Relaxed structures from a DFT study of interstitial H near the interface of SiO2 on GaN(1-100)

They can include metastable forms and reference structures, such as a clean host or a free molecule. Learned potentials proposed many of the starting structures, and made any amorphous part.

A periodic cell (Ga80H5N80O70Si35, charge -1), relaxed in r2SCAN:
270
Lattice="12.7344 0 0 0 10.3688 0 -0.7418 0.9081 25.2844" pbc="T T T"
N 10.92 4.683 0.442
Ga 10.914 2.721 0.611
N 4.563 4.885 0.642
Ga 10.897 7.91 0.64
Ga 1.39 8.044 0.602
N 1.476 10.029 0.601
Ga 1.439 2.787 0.685
Ga 4.667 2.926 0.747
N 1.407 4.741 0.673
Ga 7.758 7.981 0.689
N 10.859 9.873 0.662
Ga 4.566 8.047 0.815
N 4.638 9.997 0.838
N 7.761 4.638 0.877
N 7.716 9.972 0.903
Ga 7.751 2.737 1.022
Ga 12.529 0.234 1.492
Ga 12.483 5.407 1.458
N 12.54 2.18 1.58
Ga 9.35 5.373 1.583
Ga 2.977 5.483 1.592
N 12.537 7.365 1.561
Ga 9.357 0.201 1.738
Ga 3.009 0.299 1.685
N 3.025 2.247 1.676
Ga 6.201 5.423 1.668
N 9.352 7.323 1.68
N 2.916 7.427 1.667
N 6.171 7.375 1.702
Ga 6.165 0.254 1.837
N 9.441 2.135 1.767
N 6.116 2.182 1.847
Ga 12.528 2.825 3.412
N 2.977 4.817 3.444
N 12.518 4.788 3.357
Ga 12.531 8.002 3.405
N 12.538 9.967 3.377
Ga 9.397 2.83 3.541
Ga 2.986 2.86 3.488
N 6.147 4.804 3.535
N 9.381 4.777 3.479
Ga 2.946 8.032 3.493
Ga 6.171 7.999 3.528
Ga 9.358 7.973 3.49
N 2.977 9.989 3.499
Ga 6.153 2.857 3.608
N 6.162 9.948 3.623
N 9.361 9.929 3.551
Ga 1.361 5.432 4.336
Ga 10.977 0.226 4.383
Ga 1.363 0.254 4.363
N 1.374 2.209 4.382
N 10.989 2.18 4.431
Ga 4.549 5.449 4.409
Ga 7.779 5.418 4.399
Ga 10.968 5.423 4.366
N 1.358 7.386 4.409
N 4.541 7.396 4.43
N 7.768 7.365 4.444
N 10.976 7.373 4.407
Ga 7.78 0.236 4.459
Ga 4.55 0.254 4.454
N 4.543 2.205 4.469
N 7.786 2.193 4.459
Ga 1.372 2.843 6.212
Ga 10.959 2.837 6.244
N 1.37 4.8 6.201
N 10.956 4.792 6.227
Ga 1.375 8.025 6.241
Ga 10.969 8.016 6.239
N 1.375 9.98 6.214
N 10.963 9.969 6.235
Ga 7.777 2.84 6.273
Ga 4.558 2.851 6.273
N 4.559 4.804 6.257
N 7.771 4.792 6.255
Ga 4.55 8.026 6.263
Ga 7.765 8.016 6.264
N 4.551 9.976 6.28
N 7.767 9.968 6.29
Ga 2.953 5.443 7.141
N -0.199 2.199 7.172
N 2.954 2.203 7.151
N 6.169 2.204 7.167
N 9.371 2.2 7.19
Ga -0.203 5.435 7.16
Ga 6.17 5.436 7.152
Ga 9.369 5.429 7.158
N -0.187 7.387 7.217
N 2.955 7.395 7.206
N 6.15 7.386 7.176
N 9.376 7.381 7.166
Ga -0.195 10.614 7.16
Ga 2.953 10.619 7.158
Ga 6.157 10.616 7.161
Ga 9.374 10.613 7.158
Ga -0.214 2.846 8.99
Ga 2.96 2.849 8.963
Ga 9.357 2.845 9.02
Ga 6.172 2.851 8.986
N -0.212 4.803 9.011
N 2.954 4.806 8.98
N 6.174 4.804 8.998
N 9.365 4.795 9.008
Ga 6.146 8.028 9.005
Ga 9.379 8.027 8.989
N -0.198 9.976 9
N 2.957 9.981 8.994
N 6.149 9.977 8.99
N 9.363 9.981 8.996
Ga -0.173 8.027 9.062
Ga 2.958 8.036 9.055
N 1.378 2.189 9.876
N 4.566 2.196 9.854
N 7.752 2.22 9.942
Ga 7.775 5.419 9.929
Ga 1.377 5.466 9.922
Ga 4.561 5.455 9.871
N 7.77 7.371 9.862
Ga 1.385 10.593 9.941
Ga 4.552 10.605 9.903
Ga 7.745 10.634 9.871
Ga 10.952 10.621 9.913
N 10.944 2.213 9.957
Ga 10.937 5.423 9.963
N 4.552 7.403 9.983
N 10.959 7.377 9.961
N 1.407 7.411 10.091
Ga 1.388 2.883 11.65
Ga 4.55 2.864 11.642
Ga 7.776 8.046 11.644
N 1.368 4.846 11.737
N 4.562 4.821 11.676
N 4.53 9.97 11.726
N 7.728 9.99 11.674
N 10.951 9.968 11.732
Ga 7.725 2.848 11.792
Ga 10.951 2.861 11.793
N 7.792 4.789 11.789
N 10.911 4.809 11.824
Ga 4.573 8.036 11.844
Ga 10.959 8.018 11.778
N 1.389 9.948 11.768
Ga 1.415 8.027 12.02
N 2.965 2.243 12.53
N -0.149 2.164 12.634
N 9.34 2.162 12.647
Ga 6.153 5.393 12.64
N 6.25 7.348 12.611
Ga 9.327 10.597 12.598
N 6.09 2.155 12.664
Ga 2.992 5.427 12.665
N 9.32 7.432 12.656
Ga -0.2 10.565 12.697
Ga 2.966 10.63 12.722
Ga 6.137 10.558 12.653
Ga -0.208 5.384 12.766
Ga 9.335 5.449 12.818
N -0.24 7.339 12.916
N 3.1 7.384 13.115
H 9.345 2.439 13.631
Si 2.938 2.875 14.176
O 6.012 4.419 14.168
O 2.936 4.463 14.172
O 6.09 9.554 14.183
O 9.169 9.787 14.196
H 2.887 10.303 14.2
Si 0.066 2.778 14.266
Si 5.8 2.84 14.269
O -0.171 4.36 14.274
Si 6.367 7.981 14.257
Si 9.216 8.191 14.261
O -0.242 9.639 14.274
Si 12.146 8.097 14.517
O 9.375 5.034 14.598
O 1.545 2.328 14.802
O 4.331 2.357 14.815
Si 3.626 7.498 14.898
O 7.824 7.619 14.897
O 10.603 7.755 14.944
O 5.205 7.092 14.952
O 11.69 1.938 15.082
O 6.827 2.127 15.256
O 3.686 8.941 15.681
O 0.171 7.428 15.764
O 2.83 6.479 15.861
Si 9.297 4.713 16.175
Si 11.364 2.335 16.61
O 10.34 3.546 16.568
O 7.856 4.107 16.582
Si 7.253 2.629 16.731
O 8.242 1.44 17.123
O 9.571 5.889 17.243
O 0.004 2.821 17.293
Si 3.876 9.207 17.288
O 10.787 1.072 17.43
Si 0.069 7.653 17.381
Si 2.751 6.463 17.497
O 0.362 9.235 17.577
O 2.769 10.342 17.627
O 6.069 2.74 17.793
O 1.212 6.657 17.955
O 3.603 7.757 17.972
O 5.262 9.675 18.004
O 11.43 7.35 18.148
Si 9.358 1.09 18.197
O 3.366 5.137 18.172
Si 1.415 10.062 18.473
Si 10.089 6.571 18.613
Si 0.384 2.587 18.849
O 9.065 10.034 18.814
O 0.814 1.053 19.054
O 8.902 7.538 19.123
O 1.546 3.594 19.21
O 9.358 2.26 19.314
Si 5.629 2.575 19.334
O 4.029 2.78 19.265
Si 3.057 4.055 19.353
Si 5.597 9.893 19.609
O 1.8 9.087 19.672
O 5.964 1.082 19.845
O 11.875 2.95 19.784
Si 8.538 8.924 19.847
O 10.451 5.641 19.907
O 6.926 9.053 20.038
O 6.355 3.635 20.305
Si 10.511 2.425 20.448
O 4.288 9.544 20.525
O 3.226 4.646 20.831
O 3.189 7.21 20.816
Si 2.873 8.774 20.818
O 10.796 0.949 21.009
O 8.147 5.444 21.02
O 5.473 5.999 21.067
O 9.394 9.099 21.226
Si 6.65 4.885 21.306
Si 9.722 5.149 21.293
O 9.992 3.551 21.469
Si 3.9 5.945 21.483
O 12.038 9.014 21.744
Si 10.678 9.916 21.812
O 2.033 9.113 22.146
O 10.328 5.829 22.663
O 6.548 4.508 22.844
Si 0.553 9.293 22.781
O 3.513 5.875 23.063
O 0.321 10.886 23.101
O 10.549 10.379 23.349
O 8.237 11.05 23.82
O 5.468 11.13 23.905
O 2.641 11.171 23.851
O 8.168 6.01 23.963
Si 9.72 6.346 24.105
O 5.703 6.767 24.109
O 0.471 8.434 24.147
Si 9.769 1.024 24.305
Si 1.119 1.272 24.259
Si 6.644 5.421 24.25
O 10.157 2.579 24.38
O 0.829 2.839 24.366
Si 4.112 6.644 24.353
O 10.089 7.882 24.357
Si 4.03 1.271 24.508
O 3.97 2.855 24.531
O 3.55 8.134 24.506
H 7.137 8.64 24.478
Si 6.907 1.211 24.564
O 7.11 2.774 24.722
H 5.56 4.506 24.777
H 0.697 5.984 24.99

A periodic cell (Ga80H5N80O70Si35, charge -1), relaxed in r2SCAN:
270
Lattice="12.7344 0 0 0 10.3688 0 -0.7418 0.9081 25.2844" pbc="T T T"
N 10.886 4.699 0.422
Ga 10.897 2.721 0.611
N 4.559 4.803 0.646
Ga 1.401 8.036 0.626
N 1.456 10.026 0.621
Ga 1.395 2.782 0.714
Ga 4.592 2.81 0.741
N 7.712 4.586 0.707
N 1.379 4.729 0.687
Ga 10.921 7.935 0.665
Ga 7.708 8.005 0.691
N 10.846 9.886 0.66
Ga 4.535 8.063 0.829
N 7.685 9.974 0.891
Ga 7.728 2.678 0.971
N 4.581 9.875 1.076
Ga 12.523 0.227 1.506
Ga 12.476 5.42 1.48
N 12.498 2.178 1.598
Ga 2.963 5.449 1.606
Ga 9.323 5.358 1.551
N 9.332 7.304 1.629
N 12.534 7.37 1.596
Ga 3.02 0.232 1.707
Ga 9.324 0.196 1.727
N 2.987 2.204 1.668
Ga 6.156 5.392 1.658
N 6.173 7.315 1.697
N 2.884 7.366 1.696
Ga 6.092 0.213 1.807
N 9.407 2.142 1.752
N 6.098 2.171 1.811
Ga 12.502 2.813 3.428
N 9.341 4.765 3.429
N 12.495 4.777 3.362
Ga 12.526 7.996 3.432
N 12.513 9.959 3.392
Ga 2.97 2.822 3.488
Ga 9.367 2.812 3.535
N 2.962 4.778 3.453
N 6.145 4.766 3.506
Ga 2.933 8.021 3.497
Ga 6.149 7.998 3.507
Ga 9.336 7.958 3.468
N 9.346 9.914 3.536
Ga 6.134 2.815 3.587
N 6.174 9.938 3.647
N 2.92 9.968 3.566
Ga 1.349 5.416 4.343
Ga 1.332 0.239 4.395
Ga 4.536 0.211 4.445
Ga 10.952 0.211 4.385
N 1.349 2.197 4.388
N 10.955 2.169 4.432
Ga 4.541 5.426 4.398
Ga 7.753 5.408 4.39
Ga 10.937 5.412 4.351
N 7.754 7.349 4.432
N 1.344 7.363 4.43
N 4.533 7.37 4.429
N 10.947 7.359 4.4
Ga 7.767 0.215 4.465
N 4.531 2.174 4.462
N 7.768 2.177 4.455
Ga 1.358 2.826 6.218
Ga 10.935 2.821 6.246
N 1.356 4.781 6.207
N 4.552 4.781 6.249
N 7.756 4.775 6.244
N 10.93 4.777 6.212
Ga 10.947 8 6.237
N 1.349 9.963 6.247
N 10.943 9.954 6.239
Ga 4.546 2.825 6.265
Ga 7.757 2.821 6.27
Ga 1.362 8.009 6.254
Ga 4.54 8.006 6.26
Ga 7.751 8.001 6.257
N 4.54 9.954 6.289
N 7.761 9.951 6.301
Ga 2.946 5.423 7.139
N 2.944 2.185 7.154
N 6.155 2.185 7.173
N 9.349 2.185 7.196
N 12.514 2.185 7.171
Ga 6.157 5.417 7.151
Ga 9.349 5.414 7.156
Ga 12.512 5.419 7.152
N -0.208 7.37 7.219
N 2.946 7.375 7.212
N 6.141 7.367 7.178
N 9.359 7.364 7.169
Ga 2.942 10.597 7.163
Ga 6.144 10.595 7.162
Ga 9.358 10.597 7.168
Ga 12.516 10.598 7.172
Ga -0.229 2.83 8.988
Ga 2.954 2.829 8.967
Ga 6.16 2.833 8.992
Ga 9.337 2.828 9.026
N -0.226 4.787 9.004
N 2.948 4.788 8.982
N 6.165 4.786 9.002
N 9.349 4.778 9.008
Ga 6.137 8.01 9.007
Ga 9.365 8.01 8.991
N -0.214 9.959 9.012
N 2.949 9.963 9.004
N 6.14 9.959 8.998
N 9.35 9.965 9.009
Ga -0.187 8.011 9.062
Ga 2.95 8.018 9.059
N 1.365 2.172 9.872
N 4.559 2.179 9.873
Ga 1.366 5.45 9.914
Ga 4.552 5.435 9.879
Ga 7.763 5.401 9.938
N 7.759 7.354 9.871
Ga 1.374 10.575 9.943
Ga 4.545 10.587 9.912
Ga 7.732 10.618 9.881
Ga 10.939 10.605 9.923
N 7.735 2.205 9.962
N 10.928 2.196 9.955
Ga 10.925 5.408 9.956
N 4.544 7.384 9.991
N 10.947 7.361 9.965
N 1.395 7.394 10.092
Ga 1.375 2.867 11.643
Ga 4.548 2.843 11.665
N 1.358 4.83 11.73
N 4.557 4.801 11.688
Ga 7.77 8.031 11.651
N 4.526 9.956 11.739
N 7.718 9.976 11.686
N 10.943 9.951 11.743
Ga 7.71 2.831 11.816
Ga 10.937 2.846 11.787
N 7.784 4.773 11.807
N 10.904 4.793 11.815
Ga 4.57 8.021 11.85
Ga 10.953 8.002 11.781
N 1.381 9.931 11.773
Ga 1.407 8.01 12.019
N 2.948 2.225 12.531
N -0.166 2.146 12.624
N 6.247 7.331 12.622
Ga 9.319 10.581 12.605
N 6.085 2.138 12.725
N 9.332 2.146 12.656
Ga 2.981 5.412 12.664
Ga 6.144 5.375 12.657
N 9.317 7.42 12.663
Ga -0.206 10.545 12.704
Ga 6.129 10.543 12.672
Ga 2.957 10.611 12.728
Ga -0.217 5.367 12.76
Ga 9.339 5.438 12.817
N -0.246 7.322 12.923
N 3.099 7.368 13.123
H 9.357 2.422 13.64
Si 2.897 2.861 14.172
O 2.888 4.449 14.169
O 5.992 4.408 14.193
O 6.094 9.537 14.201
O 9.16 9.774 14.206
H 2.881 10.284 14.207
Si 0.037 2.761 14.253
Si 5.76 2.834 14.329
O -0.187 4.343 14.268
Si 6.371 7.964 14.266
Si 9.216 8.178 14.268
O -0.231 9.619 14.286
Si 12.149 8.077 14.526
O 9.475 5.04 14.598
O 1.509 2.299 14.794
O 4.277 2.352 14.832
Si 3.631 7.484 14.9
O 7.828 7.597 14.905
O 5.21 7.078 14.963
O 10.604 7.753 14.957
O 11.649 1.929 15.066
O 6.691 2.145 15.421
O 3.69 8.921 15.698
O 0.169 7.392 15.773
O 2.848 6.455 15.864
Si 9.368 4.722 16.171
O 7.909 4.137 16.514
Si 11.379 2.308 16.61
O 10.397 3.558 16.619
Si 7.281 2.698 16.815
O 8.267 1.483 17.14
O 0.053 2.733 17.264
O 9.613 5.892 17.257
Si 3.91 9.174 17.304
O 10.794 1.05 17.434
Si 0.106 7.605 17.392
Si 2.79 6.426 17.497
O 0.421 9.181 17.589
O 2.815 10.311 17.677
O 6.29 2.944 18.046
O 1.248 6.601 17.956
O 3.635 7.721 17.983
O 5.309 9.63 18.011
Si 9.371 1.091 18.211
O 3.426 5.106 18.166
O 11.484 7.314 18.196
Si 1.454 10.007 18.506
Si 10.125 6.554 18.637
Si 0.436 2.526 18.82
O 9.047 10.036 18.816
O 0.822 0.988 19.08
O 1.642 3.493 19.139
O 8.949 7.528 19.154
O 9.404 2.253 19.339
O 4.148 2.801 19.354
Si 3.114 4.03 19.351
Si 5.736 2.569 19.509
Si 5.651 9.857 19.612
O 11.938 2.96 19.747
O 1.841 9.031 19.705
O 6.059 1.032 19.841
O 10.449 5.614 19.938
Si 8.58 8.918 19.867
O 6.964 9.001 20.068
Si 10.594 2.409 20.436
O 4.333 9.56 20.525
O 6.386 3.457 20.7
O 3.165 4.668 20.82
O 3.304 7.226 20.873
Si 2.935 8.778 20.851
O 10.91 0.926 20.957
O 8.169 5.351 21.136
O 5.485 5.856 21.233
O 9.464 9.109 21.227
Si 9.767 5.098 21.331
O 10.09 3.514 21.49
Si 6.694 4.811 21.532
Si 3.884 5.903 21.539
O -0.625 9.024 21.785
Si 10.753 9.93 21.814
H 4.07 2.018 22.112
O 2.118 9.161 22.178
O 10.348 5.782 22.709
Si 0.63 9.308 22.821
O 6.716 4.655 23.144
O 3.447 5.828 23.098
O 0.412 10.894 23.138
O 10.572 10.452 23.322
Si 4.109 1.798 23.564
O 5.452 0.855 23.82
O 8.223 11.033 23.833
O 8.257 6.577 23.945
O 2.714 1.074 23.995
Si 9.863 6.465 24.116
O 5.613 6.766 24.129
O 0.553 8.427 24.165
Si 9.749 1.036 24.304
Si 1.147 1.323 24.316
O 4.18 3.203 24.338
Si 6.889 5.814 24.261
O 10.103 2.6 24.376
O 0.731 2.869 24.383
Si 4.019 6.6 24.395
O 10.413 7.933 24.37
Si 6.864 1.196 24.546
H 7.023 8.703 24.467
O 3.464 8.076 24.551
O 7.064 2.763 24.678
H 0.677 5.968 25.004

A periodic cell (Ga80H5N80O70Si35, charge +1), relaxed in r2SCAN:
270
Lattice="12.7344 0 0 0 10.3688 0 -0.7418 0.9081 25.2844" pbc="T T T"
N 10.9 4.714 0.404
Ga 10.914 2.747 0.584
N 4.58 4.851 0.632
Ga 10.937 7.945 0.638
Ga 1.384 8.053 0.599
N 10.854 9.901 0.634
N 1.469 10.054 0.586
Ga 1.397 2.817 0.69
N 7.718 4.624 0.684
N 1.4 4.764 0.662
Ga 7.753 8.022 0.678
Ga 4.549 8.039 0.807
N 4.621 10.032 0.805
Ga 7.745 2.72 0.938
Ga 4.592 2.935 0.91
N 7.7 9.996 0.886
Ga 12.513 0.245 1.501
Ga 9.349 5.373 1.539
Ga 12.48 5.437 1.47
N 12.518 2.196 1.563
Ga 2.957 5.499 1.603
N 9.345 7.322 1.613
N 12.551 7.389 1.581
Ga 9.356 0.215 1.719
Ga 2.971 0.289 1.701
N 2.985 2.241 1.679
N 9.406 2.16 1.704
Ga 6.192 5.445 1.657
N 2.919 7.44 1.666
N 6.166 7.386 1.672
Ga 6.165 0.264 1.839
N 6.108 2.206 1.811
N 12.507 4.792 3.339
Ga 12.51 2.831 3.415
N 2.972 4.816 3.427
N 9.35 4.778 3.404
Ga 12.531 8.012 3.424
N 12.53 9.976 3.365
Ga 9.375 2.827 3.512
Ga 2.961 2.862 3.522
N 6.155 4.803 3.482
Ga 2.941 8.03 3.509
Ga 6.162 8.003 3.527
Ga 9.353 7.973 3.462
N 9.351 9.932 3.513
N 2.968 9.988 3.491
Ga 6.152 2.856 3.612
N 6.147 9.953 3.599
Ga 1.349 5.434 4.344
Ga 10.946 5.422 4.346
Ga 10.963 0.225 4.381
Ga 1.35 0.251 4.376
N 1.354 2.207 4.372
N 4.539 2.206 4.448
N 7.775 2.188 4.429
N 10.961 2.182 4.397
Ga 4.55 5.446 4.403
Ga 7.774 5.424 4.391
N 1.356 7.384 4.406
N 4.542 7.391 4.415
N 7.765 7.368 4.411
N 10.958 7.371 4.38
Ga 7.774 0.228 4.455
Ga 4.54 0.252 4.463
Ga 1.36 2.836 6.223
Ga 10.94 2.829 6.234
N 1.364 4.79 6.184
N 4.56 4.795 6.23
N 7.763 4.783 6.222
N 10.937 4.784 6.19
Ga 10.956 8.007 6.234
N 1.368 9.972 6.206
N 10.951 9.961 6.214
Ga 4.553 2.842 6.278
Ga 7.768 2.83 6.268
Ga 1.37 8.017 6.254
Ga 4.547 8.016 6.271
Ga 7.76 8.007 6.26
N 4.545 9.967 6.267
N 7.759 9.959 6.267
N 2.95 2.193 7.139
N 12.518 2.188 7.148
Ga 2.951 5.431 7.139
Ga 12.516 5.424 7.148
N 9.366 7.369 7.149
N 6.164 2.192 7.155
N 9.357 2.188 7.172
Ga 6.166 5.425 7.152
Ga 9.358 5.417 7.153
N -0.2 7.375 7.197
N 2.953 7.382 7.195
N 6.149 7.375 7.161
Ga -0.207 10.602 7.159
Ga 2.947 10.607 7.165
Ga 6.151 10.604 7.164
Ga 9.364 10.601 7.158
Ga -0.226 2.829 8.982
Ga 2.958 2.831 8.969
Ga 6.166 2.834 8.993
Ga 9.343 2.828 9.02
N -0.222 4.786 8.983
N 2.953 4.788 8.965
N 6.17 4.787 8.985
N 9.353 4.777 8.989
Ga 6.142 8.01 9.009
Ga 9.371 8.01 8.988
N -0.206 9.958 8.985
N 2.954 9.964 8.986
N 6.144 9.959 8.979
N 9.353 9.965 8.983
Ga -0.18 8.01 9.059
Ga 2.955 8.019 9.061
N 1.368 2.169 9.855
N 4.564 2.178 9.858
N 7.741 2.203 9.946
N 10.932 2.192 9.936
Ga 1.368 5.448 9.908
Ga 4.557 5.434 9.875
Ga 7.769 5.399 9.935
N 7.765 7.351 9.856
N 10.952 7.359 9.946
Ga 1.377 10.573 9.939
Ga 4.549 10.586 9.909
Ga 7.738 10.616 9.876
Ga 10.945 10.601 9.911
Ga 10.929 5.405 9.95
N 4.549 7.383 9.977
N 1.4 7.392 10.076
Ga 1.375 2.86 11.637
Ga 7.773 8.024 11.646
Ga 4.551 2.837 11.662
N 1.359 4.823 11.714
N 4.56 4.794 11.675
N 4.53 9.95 11.726
N 10.947 9.944 11.722
N 7.722 9.969 11.671
Ga 7.713 2.825 11.813
Ga 10.939 2.84 11.778
N 7.786 4.767 11.792
N 10.906 4.787 11.798
Ga 4.573 8.016 11.85
Ga 10.957 7.995 11.773
N 1.384 9.924 11.759
Ga 1.411 8.005 12.021
N 2.949 2.217 12.517
N -0.166 2.137 12.611
N 9.336 2.138 12.641
N 6.249 7.324 12.609
N 9.321 7.41 12.649
Ga 9.325 10.574 12.596
N 6.088 2.131 12.715
Ga 2.982 5.404 12.654
Ga 6.146 5.369 12.652
Ga -0.205 10.537 12.695
Ga 6.133 10.537 12.666
Ga 2.96 10.606 12.722
Ga -0.215 5.359 12.751
Ga 9.342 5.429 12.809
N -0.244 7.313 12.906
N 3.099 7.359 13.112
H 9.364 2.415 13.625
Si 0.035 2.751 14.244
Si 2.893 2.854 14.161
O 2.883 4.442 14.156
O 5.994 4.399 14.182
O 6.092 9.528 14.19
O 9.164 9.764 14.192
H 2.887 10.267 14.197
Si 5.757 2.827 14.323
O -0.191 4.333 14.254
Si 6.373 7.956 14.258
Si 9.219 8.168 14.259
O -0.229 9.607 14.27
Si 12.15 8.066 14.514
O 9.47 5.009 14.582
O 1.507 2.289 14.78
O 4.273 2.344 14.818
Si 3.632 7.468 14.896
O 7.83 7.586 14.892
O 10.607 7.738 14.944
O 5.211 7.068 14.95
O 11.65 1.916 15.059
O 6.675 2.132 15.421
O 3.68 8.904 15.696
O 0.174 7.374 15.755
O 2.858 6.432 15.864
Si 9.367 4.699 16.157
O 7.91 4.114 16.512
Si 11.38 2.289 16.604
O 10.402 3.543 16.617
Si 7.278 2.679 16.811
O 8.255 1.454 17.127
O 9.607 5.879 17.235
O 0.055 2.702 17.269
Si 3.898 9.159 17.298
O 10.79 1.032 17.429
Si 0.098 7.588 17.372
Si 2.785 6.414 17.493
O 0.402 9.168 17.569
O 2.802 10.293 17.679
O 1.242 6.589 17.947
O 3.634 7.706 17.99
O 5.292 9.631 18.007
O 6.303 2.925 18.063
Si 9.362 1.071 18.194
O 3.414 5.098 18.192
O 11.477 7.301 18.183
Si 1.435 9.982 18.49
Si 10.118 6.541 18.61
Si 0.43 2.494 18.823
O 9.036 10.022 18.817
O 0.814 0.955 19.098
O 8.935 7.503 19.141
O 1.636 3.459 19.167
O 9.388 2.24 19.321
O 4.149 2.788 19.379
Si 3.105 4.007 19.353
Si 5.738 2.549 19.514
Si 5.631 9.841 19.604
O 1.82 8.978 19.679
O 11.933 2.932 19.753
Si 8.551 8.892 19.842
O 6.039 1.013 19.873
O 10.444 5.599 19.918
O 6.937 8.973 20.055
Si 10.574 2.395 20.415
O 4.31 9.536 20.523
O 6.369 3.438 20.731
O 3.168 4.636 20.843
Si 2.903 8.774 20.835
O 10.869 0.912 20.959
O 3.261 7.221 20.981
O 8.171 5.347 21.149
O 5.489 5.862 21.212
O 9.412 9.081 21.224
Si 9.774 5.085 21.306
O 10.078 3.5 21.48
Si 6.696 4.81 21.516
Si 3.895 5.88 21.527
O 12.056 8.998 21.769
Si 10.697 9.908 21.784
O 2.062 9.203 22.143
O 10.359 5.769 22.695
Si 0.575 9.312 22.776
O 6.687 4.697 23.149
O 3.533 5.717 23.131
O 0.3 10.905 23.111
O 10.521 10.417 23.308
O 2.628 0.944 23.787
H 3.518 3.325 23.772
O 8.217 11.112 23.809
O 8.279 6.619 23.931
O 5.429 11.088 23.855
Si 9.888 6.475 24.083
O 5.64 6.846 24.129
O 0.557 8.456 24.145
Si 6.909 5.87 24.234
Si 9.763 1.054 24.274
Si 1.079 1.308 24.257
O 10.119 2.617 24.354
O 0.88 2.893 24.359
Si 4.054 6.626 24.363
O 10.454 7.933 24.359
H 7.053 8.763 24.449
Si 4.025 1.198 24.483
Si 6.866 1.191 24.541
O 4.025 2.922 24.497
O 3.472 8.101 24.504
O 6.826 2.764 24.662
H 0.685 6.013 24.98
